Simulation summary

## low-density amorphous InGaZnO4 (4.75 g/cm³), O atom (neighbours Ga at 1.81 Å (which has 4 O), In at 2.12 Å (6 O), In at 2.15 Å (6 O); 1.58 Å from the defect) at an O vacancy (charge +2; the missing O was bonded to 3 In and 1 Ga; nearest metals In at 2.0 Å, Ga at 2.2 Å, In at 2.4 Å, In at 2.8 Å and Zn at 3.5 Å), smeared by 1 eV, energy axis anchored to the peak position measured for ZnO
r2SCAN with a full core hole results
remark: not checked against measurements; a learned potential made the glass
peak cross-section of the O K-edge absorption (1st of 3 peaks): 0.93 Mb
peak cross-section of the O K-edge absorption (2nd of 3 peaks): 0.68 Mb
peak cross-section of the O K-edge absorption (3rd of 3 peaks): 0.51 Mb